First-principles data

formula & system & functional & remark & result \\
\hline
fluorine-on-oxygen substitutional defect in amorphous indium-gallium-zinc oxide (In:Ga:Zn molar ratio of 1:1:2) & for EF at the conduction band minimum and ½F2 and ½O2 reservoirs, at the oxygen site formerly bound to gallium at 1.86 and 1.88 Å and zinc at 1.99 Å & hybrid DFT (HSE06) & a learned potential made the glass; not checked against measurements; one site in one model & ΔEf (charge +1) -0.74 eV \\
IrAl/HfO2/IrAl capacitor (polar Pca2_1 (001) film, (110) electrodes, short-circuited) & 8 cation layers thick, CsCl-type IrAl strained to match the film, abrupt interfaces, single domain, polarization referenced to cubic fluorite & RPBE on r2SCAN+rVV10 geometries & the same calculation in HSE06 missed its lab check; sensitive to the k-mesh & electron barrier height for polarization directed away from the interface 2.35 eV; n-type SBH (polarization into the interface) 2.36 eV; depth of the valence-band maximum below the electrode Fermi level (P away from the interface) 2.23 eV; Φp (P pointing toward the interface) 2.22 eV \\
Si(100)-(2×1), with one H on each dimer atom & reaction Si-H* + butanal → Si-(butanal·H)*, 1.18 nm² cell & rev-vdW-DF2//r2SCAN+rVV10 & not checked against measurements & reaction energy before product desorption, relative to the separated reactants -1.72 eV \\
InGaZnO4 (amorphous, low density, 5.24 g/cm³) & O atom (bonded to 1 In and 3 Zn at 1.92 to 2.17 Å), quenched structure 5, no defects & DFT (r2SCAN) & such values missed their lab check; a learned potential made the glass & ¹⁷O quadrupolar coupling constant C_Q -2.18 MHz; EFG asymmetry parameter η 0.53 \\
amorphous SiO2 with 4.1 OH/nm² & dichlorobis(cyclopentadienyl)hafnium adsorbed on a full inhibitor layer of (dimethylamino)trimethylsilane (bound by SiMe3(NMe2) + H* → SiC3H9* + C2H7N; 2.8 per nm²), less one molecule per cell,, simulation cell cross-section 1.45 nm² & transition-state theory on ωB97M-V//r2SCAN+rVV10 & not checked against measurements; one patch of a glass that a learned potential made; the slab has a lower form; with estimated vibrations & Arrhenius activation energy Ea,des for desorption of the intact molecule, T = 250 °C 0.87 eV; decadic logarithm of the molecular desorption rate constant in s⁻¹ at 150 °C 7.2; decadic logarithm of the molecular desorption rate constant in s⁻¹ at 250 °C 9.2; decadic logarithm of the molecular desorption rate constant in s⁻¹ at 350 °C 10.6 \\
splitting of a C6 chain into CCCC and C2 (all adsorbed) on the silicon-terminated (10-12) face of NbSi2 & chain-C6: a chain of bare carbon atoms & optB88-vdW//rev-vdW-DF2 & not checked against measurements & ΔE of reaction with adsorbates at infinite separation 0.01 eV \\
the gas-phase dissociative electron attachment e⁻ + ZnEt(OiPr) → ZnEt + OiPr⁻ & - & PBE0-D3(BJ)//ωB97X-D3(BJ) & not checked against measurements & Eth (thermochemical, 0 K) 1.94 eV \\
interstitial chlorine in amorphous indium gallium zinc oxide (In:Ga:Zn = 5:1:3) & at a site where it rests at charge -1 as a chloride ion, with Cl bonded to Zn at 2.24 Å, Zn at 2.62 Å, In at 2.64 Å, Fermi level at the conduction band minimum, against ½Cl2 & HSE06 (relaxed in HSE06) & a learned potential made the glass; not checked against measurements; one site in one model; includes a lasting rearrangement of the glass & ΔEf (charge -1) -0.65 eV \\
SiO on Co/Si-terminated CoSi(100) & - & detailed balance with unit sticking on rev-vdW-DF2 & this method missed its lab check on binding energies & log10 k_des(200 °C) in s⁻¹ -9.8; log10 k_des(300 °C) in s⁻¹ -5.3; log10 k_des(400 °C) in s⁻¹ -2.1 \\
amorphous In-Ga-Zn oxide (In:Ga:Zn = 2:2:1) & Ga atom (neighbours O at 1.83, 1.93, 1.93, 2.00 and 2.09 Å; nearest metal In at 3.06 Å; 4.19 Å from the defect) at interstitial H (charge 0; as H on metal; nearest metals Zn at 1.7 Å, Ga at 1.9 Å, In at 2.9 Å, Ga at 3.1 Å and In at 3.1 Å) & HSE06 on r2SCAN geometries & a learned potential made the glass; the structure isn't a minimum in HSE06; this form is never the stable one in HSE06 & local s spin magnetization inside the PAW sphere -0.002 electrons; spin-up minus spin-down p occupancy of the atom's PAW sphere -0.001 electrons; d-orbital spin population in the atom's PAW sphere 0.001 electrons \\
non-crystalline HfF4 & ligand transfer F* + AlCl(CH3)2 → Cl* + AlF(CH3)2, which hands Cl to a top Hf atom (originally bonded to 6 F), 1.39 nm^2 surface supercell & rev-vdW-DF2//r2SCAN+rVV10 & r2SCAN+rVV10 missed its lab check on barriers; a barrierless path may exist; a lower path may exist; much of the barrier may be the way back from a partly reacted state; one site of one small amorphous model & energy of the TS referenced to the separated reactants -0.65 eV; transition-state energy relative to the adsorbed products 0.60 eV \\
peroxide O-O dimer (self-trapped holes, defect charge +2) in amorphous In-Ga-O (1:5 In:Ga) & on atoms within a few Å of an O site at the top of the valence band, originally bonded to Ga at 1.77 Å, Ga at 1.81 Å, Fermi level at the conduction band minimum, against the perfect film & DD-PBE0 & a learned potential made the glass; not checked against measurements, and a related check on crystals missed; one site in one model & ΔEf (charge +2) 4.99 eV \\